Computed values

According to r2SCAN+rVV10, a surface N atom (bonded to 3 Al; level with the surface's top heavy atom; one of 6 alike) of pristine AlN(10-10) has a shortest bond length N-Al of 1.76 Å and a longest bond length N-Al of 1.83 Å.